{"formula": "trigonal BiSn5Rh6", "sg": "#157", "xc": "phonons alone in r2SCAN, at 300 K", "electron MFP at 300 K from r²SCAN [nm]": 9.3}